{"formula": "gas-phase reaction Li(dmamp) → Li + dmamp", "case": "dmamp: 1-dimethylamino-2-methyl-2-propoxo", "xc": "PBE0-D3(BJ)", "Li-O bond distance to the departing ligand in the reactant complex [Å]": 1.688, "Li-N bond distance to the departing ligand in the reactant complex [Å]": 2.018, "summed Wiberg-Mayer bond order to the departing ligand": 0.29, "total Bader charge of the departing ligand in the reactant complex [e]": -0.90, "vertical electronic dissociation energy (unrelaxed fragments) [kJ mol⁻¹]": 430}